- hydroxylated hexagonal La2O3(0001), with 10.0 OH per nm², surface O atom (bonded to 4 La; 2.4 Å below the surface's top heavy atom; one of 5 alike): r²SCAN+rVV10 (remark: one of several forms of this termination; the surface is metastable, as it has a lower form) length of the shortest oxygen–lanthanum bond 2.31 angstrom, max. O-La bond distance 2.45 angstrom
- bare RuAl(110) surface, surface Ru atom (bonded to 6 Al and 4 Ru, and to B and Cl of the adsorbate; 0.1 Å above the adsorbate-free surface's top heavy atom; one of 2 alike) beside reacted BCl3 (split into BCl2 (on Ru) and Cl (on Al and Ru)), coverage 1.00 per nm²: r²SCAN+rVV10 (remark: other products may be lower) length of the shortest ruthenium–aluminum bond 2.54 angstrom, max. Ru-Al bond distance 2.67 angstrom, shortest Ru–Ru bond 2.93 angstrom, max. Ru-Ru bond distance 3.07 angstrom, d(Ru–B_ads) 2.09 angstrom, d(Ru–Cl_ads) 2.57 angstrom
- β-Si3N4(0001) with surface group densities of 6.0 nm⁻² (OH) and 6.0 nm⁻² (NH), reaction OH* + EtOH → OEt* + H2O (EtOH = ethanol), 1.50 nm² cell: rev-vdW-DF2//r²SCAN+rVV10 (remark: not checked against measurements; the slab has a lower form) reaction energy from the separated reactants to the adsorbed products -0.54 eV, net reaction energy with reactants and products at infinite separation -0.08 eV, by-product desorption energy 0.45 eV
- interstitial O2 in amorphous In-Ga-O (In:Ga = 1:1), charge 0, as a triplet O2 molecule, with O bonded to no metal, and O bonded to no metal: r2SCAN meta-GGA (remark: a learned potential made the glass) d(O–O) 1.208 angstrom, ω_max of the defect (harmonic, host fixed) 1539 1/cm, mean Bader atomic charge Q_B of the specified O atoms -0.08 e
- tetragonal Os2P2Sr (I4/mmm, tetragonal), r2SCAN structure: r²SCAN + Boltzmann transport with a constant mean free path (remark: this method missed its lab check) apparent carrier concentration from the magnitude of the mean Hall coefficient at 295 K 3.45 ×10²² cm⁻³, 295 K Hall mobility per nm of MFP 0.898 cm²/(V s)
- AlH(CH3)Cl on Al/Rh-terminated RhAl(110): rev-vdW-DF2 (remark: this method missed its lab check) energy of adsorption (negative = exothermic) -2.65 eV, formation energy ΔE_f with respect to solid aluminum and gaseous CH4, HCl and H2 -2.68 eV
- the gas-phase reaction SiH3Cl → SiH3 + Cl: rev-vdW-DF2//PBE0-D3(BJ) (remark: not checked against measurements) enthalpy change for the reaction at 298 K 442.8 kJ/mol
- rs-AlN with 50 cation% Lu, stress-free, one quasi-random Al24Lu24N48 cell: DFT-LDA (remark: the same calculation in r2SCAN+rVV10 missed its lab check) energy relative to the wurtzite phase 82.0 meV per formula unit
- pristine ruthenium (0001) substrate, W atom (bonded to 6 F, and to Ru of the surface) of intact adsorbed WF6, coverage 0.99 per nm²: r²SCAN ΔSCF on r²SCAN+rVV10 geometries (remark: its lab check passed, but had no case like this; its calibration, in a metal, may not carry over; less sure for a transition metal in a compound) binding energy E_b of the tungsten 4f7/2 level with respect to the Fermi energy after calibration to one experimental line 34.04 eV
- cleavage of the Ga–P bond by HF in water for the Ga(OH)2(H2O)-PH2 cluster model of GaP, no further explicit waters, etchant at 1 mol/L, a path on which the metal first binds the new group: ωB97M-V/C-PCM//B3LYP-D4 (remark: this method missed its lab check; the metal has fewer neighbors than in many solids, so may react far more easily than its film; the metal may hold too few waters; ωB97M-V's barriers on metals are below measured ones) Gibbs free energy of activation ΔG‡ at 25 °C for the greatest climb from the reactants or any previously reached minimum 82.2 kJ/mol, decadic logarithm of the Eyring–Polanyi rate per bond in s⁻¹ at 25 °C with etchant at 1 mol dm⁻³ -1.6
- eta-AuSn4 (Ccce, orthorhombic), r2SCAN structure, axes c < a < b: HSE06 hybrid DFT areal ballistic conductance for transport normal to the (001) plane 0.496 ×10¹⁵ S/m², areal ballistic conductance for transport normal to the (100) plane 0.556 ×10¹⁵ S/m², areal ballistic conductance for transport normal to the (010) plane 0.503 ×10¹⁵ S/m², areal ballistic conductance for transport normal to the (110) plane 0.558 ×10¹⁵ S/m², areal ballistic conductance for transport normal to the (101) plane 0.527 ×10¹⁵ S/m², areal ballistic conductance for transport normal to the (011) plane 0.508 ×10¹⁵ S/m²
- cristobalite-like GeSe2 (I-42d, tetragonal), germanium-site antimony: HSE06 hybrid DFT (remark: this method missed its lab check) most positive stable charge state 1 e, lowest stable charge state q -1 e
- Ir(CH2CHCH2)(CO)3 adsorbed on Ir(111): detailed balance with unit sticking on r²SCAN+rVV10//rev-vdW-DF2 (remark: the same calculation in rev-vdW-DF2 missed its lab check on binding energies; a bond is so stretched that an adsorbate may be little more than its pieces; a ligand is bound by another atom than usual; some starts fell apart, so it may be short-lived) log10(k_d/s⁻¹) for desorption at 200 °C -27.9, log10(k_d/s⁻¹) for desorption at 300 °C -19.6, log10(k_d/s⁻¹) for desorption at 400 °C -13.7
- polar orthorhombic ZrO2 (space group 29) with cation-site Gd at 12.5% and compensating O vacancies on 3.12% of the O sublattice, (111) film at 0% biaxial strain, one quasi-random Zr28Gd4O62 cell, single domain, axis 1 the long one and 3 along the polarization as counted from fluorite: DFT-LDA (remark: not checked against measurements; a more distorted form of the stress-free polar phase is lower; functionals disagree widely) effective piezoelectric coefficient d33,f of a clamped film along the film normal 2.07 pm/V
- isolated system of one neutral chromium atom and one neutral tellurium atom, lowest electronic state found, spin-unrestricted: scalar-relativistic r²SCAN spin-squared expectation value ⟨S²⟩ at 0.3 Å 1.00, spin-squared expectation value ⟨S²⟩ at 0.35 Å 1.00, spin-squared expectation value ⟨S²⟩ at 0.4 Å 2.01, spin-squared expectation value ⟨S²⟩ at 0.45 Å 6.01, spin-squared expectation value ⟨S²⟩ at 0.5 Å 2.01, spin-squared expectation value ⟨S²⟩ at 0.6 Å 2.01
- polar Pca2₁ HfO2 with cation-site fractions of 6.25% Al and 6.25% Ta, (001) film at 0% biaxial strain, one quasi-random Hf28Al2Ta2O64 cell, single domain, axis 1 the long one and 3 along the polarization as counted from fluorite: r²SCAN+rVV10 (remark: not checked against measurements) elastic constant C44 93 GPa, elastic constant C55 84 GPa, elastic constant C66 127 GPa
- wurtzite-structure AlN with 25% of its cation sites occupied by Lu, stress-free, one quasi-random Al36Lu12N48 cell, single domain: DFT-LDA (remark: the same calculation in r2SCAN+rVV10 missed its lab check) d33 15.1 pm/V, d31 -6.1 pm/V, d15 -3.6 pm/V, d33,f (clamped film, along c) 8.76 pm/V
- gas-phase dissociative electron attachment e⁻ + TaCl3(OEt) → TaCl2(OEt) + Cl⁻: PBE0-D3(BJ)//ωB97X-D3(BJ) (remark: not checked against measurements) thermochemical onset at 0 K 0.84 eV
- hydroxylated monoclinic HfO2(-111), with 2.3 terminal OH and 2.3 bridging OH per nm², C atom (bonded to 3 H and C; one of 3 alike) of intact adsorbed (2,4-dimethylpentadienyl)(ethylcyclopentadienyl)ruthenium, coverage 0.76 per nm²: PBEsol ΔSCF on r²SCAN+rVV10 geometries (remark: its lab check passed, but had no case like this) BE(C 1s) relative to E_vac of the surface prior to adsorption (single-line experimental calibration) 289.94 eV
- interstitial oxygen in amorphous indium gallium zinc oxide (In:Ga:Zn = 1:3:2), at a site where it rests at charge 0 as a peroxide ion, with O bonded to Ga at 1.87 Å, Zn at 2.06 Å, Zn at 2.44 Å, and O bonded to Zn at 1.94 Å, Zn at 1.99 Å: HSE06 hybrid DFT (remark: a learned potential made the glass; not checked against measurements, and a related check on crystals missed; a single hole may be bound too weakly; one site in one model) effective electron correlation energy (U) -1.33 eV
- clean W(110) vs. a-Si3N4 bearing 4.3 NH2/nm² and 4.3 NH/nm², initial uptake of bis(tert-butylimido)bis(dimethylamido)molybdenum after the inhibitor aniline (100 Pa; a layer with a one-molecule gap in each cell wherever it stays), precursor at 10 Pa: transition-state theory on rev-vdW-DF2//r²SCAN+rVV10 (no better than guessing on published processes) (remark: this method missed its lab check on sticking probabilities; first steps on ideal surfaces, not a film's selectivity; one patch of a glass that a learned potential made; the limits are for a further step that takes 1 s or no time; the slab has a lower form; this approach missed its lab check on selectivity; uptake on W(110) may be too high) log10 uptake-rate ratio, W(110) over Si3N4, at 350 °C (lower bound) 6.0, upper limit of log10 of the uptake rate on W(110) over that on Si3N4 at 350 °C 7.6
- gas-phase reaction HfCpCl3 + cyclo[NHSiH2NHSiH2] → Hf(cyclo[NSiH2NHSiH2])Cl3 + CpH, second reactant: a molecular model of a silazane ring of two Si; surface modeled: silicon nitride: CCSD(T)//ωB97X-D3(BJ) (remark: not checked against measurements; a structure keeps a stray imaginary mode) molar reaction enthalpy Δ_rH at T = 298 K 62.3 kJ/mol
- a-InGaZnO4 obtained at a quenching rate of 3 K ps⁻¹, defect-free, quenched sample 3: LAK ΔSCF on r²SCAN geometries (remark: such values missed their lab check; a learned potential made the glass) Δ[E_B(O 1s) − E_B(In 3d)] (mean binding energies, relative to crystalline In2O3) 0.19 eV, avg. O 1s − Ga 2p BE separation shift (sample minus β-Ga2O3 crystal) -0.20 eV, Δ[E_B(O 1s) − E_B(Zn 2p)] (mean binding energies, relative to crystalline ZnO) -0.28 eV
- interstitial F at the coincidence interface of C54 TiSi2(001) with Ti-terminated TiN(111), one solute atom per 1.38 nm², matched at 7:19 surface cells, rotated by 4.2°, TiN strained by -3.1% and -3.6%, with a the shortest axis and c the longest: r2SCAN meta-GGA (remark: not checked against measurements; an idealized interface, with no sites tried inside the TiN; may not be fully relaxed; the host has moments that may be an artifact; the interface was relaxed in a higher electronic state; the conductor would break within itself first) interstitial-solute segregation energy to the TiN fracture surface from bulk TiSi2 (negative for favorable segregation) -5.26 eV
- (101)-oriented alpha-cristobalite SiO2 with a silanol number of 4.9 OH/nm2 (all single silanols), reaction O-H* + TiF4 → O-TiF3* + HF (first ligand exchange), 1.63 nm² cell: rev-vdW-DF2//r²SCAN+rVV10 (remark: r2SCAN+rVV10 missed its lab check on barriers) barrier height ΔE‡ referenced to the adsorbed reactant state 0.70 eV, barrier height measured from the separated reactants -0.08 eV, reverse activation barrier E_a,r with respect to the adsorbed products 0.51 eV, overall energy barrier including desorption (largest rise from any state to a subsequent one) 0.84 eV
- tetragonal (P42/nmc) Hf0.5Zr0.5O2 with La on 12.5% of the cation sites and compensating vacancies on 3.12% of the O sites, stress-free, one quasi-random Hf14Zr14La4O62 cell: GGA-PBEsol (remark: not checked against measurements; the tetragonal cell is distorted, and is tetragonal only on average) average high-frequency dielectric constant ε_∞ 5.27
- the gas-phase dissociation LaCl3(OMe2)⁻ → LaCl2(OMe2) + Cl⁻: ωB97M-V//ωB97X-D3(BJ) (remark: not checked against measurements) energy change on dissociation at 0 K 2.60 eV
- rock-salt MgO supercell with 3 of its 16 Mg atoms replaced by Be, one quasi-random cell, stress-free, space group P1: DD-PBE0 on r²SCAN+rVV10 geometries (remark: not checked against measurements) calculated band gap E_g 7.64 eV
- amorphous In-Ga oxide (In:Ga = 3:1), H atom (neighbours Ga at 1.55 Å (which has 4 O); nearest O at 2.53 and 2.54 Å; H at 2.02 Å) at an O vacancy holding two H (charge 0; as two H on metals; the missing O was bonded to 1 In and 2 Ga; nearest metals Ga at 1.9 Å, Ga at 2.0 Å, In at 2.3 Å, In at 3.2 Å and Ga at 3.2 Å): HSE06 on r²SCAN geometries (remark: such values missed their lab check, which had only other elements; a learned potential made the glass) electric quadrupole coupling constant C_Q of the ²H nucleus 0.077 MHz, asymmetry parameter of the nuclear quadrupole interaction 0.08
- Si nitride Si-N bond cleavage by OH⁻ (Si(NH2)F2-N(SiH3)2 cluster, aqueous phase), 3 further explicit waters, etchant at 1 mol/L, an alternative to the lowest path found, associative path: ωB97M-V/SMD//B3LYP-D4 (remark: this method missed its lab check; ωB97M-V's Si-N barriers are far below those from measured etch rates) Gibbs free energy of activation ΔG‡ at 25 °C for the greatest climb from the reactants or any previously reached minimum 66.6 kJ/mol
- H⁻ + TaCl4⁺ ion-pair channel of gas-phase TaHCl4 under electron impact: ωB97M-V//ωB97X-D3(BJ) (remark: not checked against measurements) thermochemical onset at 0 K 8.88 eV
- AlHCl2 adsorbed on Cu(111): detailed balance with unit sticking on r²SCAN+rVV10//rev-vdW-DF2 (remark: the same calculation in rev-vdW-DF2 missed its lab check on binding energies) log10(k_d/s⁻¹) for desorption at 200 °C -2.9, log10(k_d/s⁻¹) for desorption at 300 °C 0.4, log10(k_d/s⁻¹) for desorption at 400 °C 2.7